Computed values

crystal & symmetry & case & method & remark & result \\
\hline
gas-phase ion-pair formation e⁻ + InMeI2 → InMeI⁺ + I⁻ + e⁻ & - & - & ωB97M-V//ωB97X-D3(BJ) & not checked against measurements & thermochemical reaction threshold ΔE(0 K) 6.51 eV \\
butanal adsorbed on Si(100)-(2×1), with one OH and one H on each dimer, and every OH on the same side of the row & - & non-dissociative adsorption, θ = 0.85 nm⁻² & rev-vdW-DF2//r2SCAN+rVV10 & not checked against measurements; at best metastable, as a reacted form is lower in r2SCAN+rVV10 & adsorption energy, negative when adsorption is favourable -0.64 eV \\
loss of H⁺ from the neutral complex [WO(C6H4O2)(OH)2(H2O)] to give [WO2(C6H4O2)(OH)(H2O)]⁻ in water & - & ligand, in any protonation state: catecholate & PBE0-D3(BJ)/SMD//B3LYP-D4 with no outer waters and a literature proton hydration energy & the same calculation in ωB97M-V/SMD missed its lab check; the method's mean absolute error on like measurements is 4.1 log units & acid dissociation exponent at 25 °C 1.6 \\
TiN(111) + 1 ML O (next-layer N sites) + 1/3 ML H (on O) & - & reaction Mo(CO)6 → Mo(CO)5* + CO, surface cell area 0.93 nm², p = 10 Pa & transition-state theory on rev-vdW-DF2//r2SCAN+rVV10 & this method missed its lab check on sticking probabilities; the saddle may be that of another motion & base-10 logarithm of the per-site net rate in s⁻¹ at 150 °C, assuming no competing reactions -11.5; base-10 logarithm of the per-site net rate in s⁻¹ at 250 °C, assuming no competing reactions -9.3; base-10 logarithm of the per-site net rate in s⁻¹ at 350 °C, assuming no competing reactions -7.7; base-10 logarithm of the per-site net rate in s⁻¹ at 450 °C, assuming no competing reactions -6.6 \\
amorphous InGaZnO4 (cooled at 3 K/ps) & - & Ga atom (bonded to 4 O at 1.80 to 1.88 Å), defect-free, quenched sample 5 & LAK on r2SCAN geometries & such values missed their lab check; a learned potential made the glass; the sign means little, as η is near 1 & ⁷¹Ga NMR quadrupolar coupling parameter C_Q -10.7 MHz \\
clean Mo(110) surface & - & inhibitor layer of p-toluidine (bound by toluidine → C7H8N* + ½ H2), surface cell area 1.54 nm² & RPBE//r2SCAN+rVV10 & r2SCAN+rVV10 missed its lab check on layers' densities and losses & number of molecules per unit area at saturation (until sites run out or further molecules gain over 2.0 eV less than the first) 2.0 molecules per nm² \\
gas-phase reaction WCl5(py) → WCl5 + pyridine & - & py: pyridine & CCSD(T)//PBE0-D3(BJ) & spin-orbit coupling is treated only roughly & DH_298 (bond dissociation enthalpy) 127.2 kJ mol⁻¹ \\
bare RuAl(110) surface & - & surface Al atom (bonded to 6 Ru and 3 Al, and to Co of the adsorbate; level with the adsorbate-free surface's top heavy atom; one of 2 alike) beside intact adsorbed CoCp2, surface coverage 1.00 nm⁻² & r2SCAN ΔSCF on r2SCAN+rVV10 geometries & its lab check passed, but had no case like this; partly dissociated, with a bond stretched by over 18%; at best metastable, as a reacted form is lower & Al 2p3/2 binding energy shift relative to the substrate peak 0.45 eV; initial-state term of ΔEB(Al 2p3/2) relative to the substrate line 0.58 eV; final-state (screening) contribution to the Al 2p3/2 binding energy shift from the substrate line -0.13 eV \\
an adlayer of CH3O on Si-terminated HfSi(210) (axes b < c < a) & - & 1.07 nm² cell & RPBE//rev-vdW-DF2 & not checked against measurements; the surface itself rearranges; lies above a mixture of thinner and denser layers in rev-vdW-DF2; may be far too high, as forms that rebuild the surface were set aside & mean formation energy per adsorbate at 13.1 per nm², referenced to CH4(g), H2O(g) and H2(g) 1.86 eV \\
densified amorphous SiO2 & - & reaction Si-O + H2O → Si-OH + H-O of one molecule with one Si-O bond, at one 1.61 Å bond picked as typical, with the attacked Si bonded to 4 O, and the leaving O to 2 Si at an angle of 143° to the bond & r2SCAN+rVV10 & the glass is a bond-switching model; other bonds change too & ΔZPE of the pre-reaction complex (vs. free molecule + bare glass) 0.15 eV \\
monoclinic WO3 & No. 14 & interstitial chlorine (Cl_i) & DD-RSH-CAM & - & r_min(Cl–O), charge state q = +3 1.56 Å; r_min(Cl–O), charge state q = +1 1.64 Å; r_min(Cl–W), charge state q = -1 2.37 Å \\
Br-covered Nb(110) (3.3 Br atoms per nm² on the terrace) & - & etch step *NbBr2 + *Br → NbBr3(g) (the Nb is an adatom, and takes Br from the terrace), 1.23 nm² supercell & r2SCAN+rVV10 & not checked against measurements & activation barrier 0.52 eV; energy barrier of the back reaction from the adsorbed products 0.31 eV \\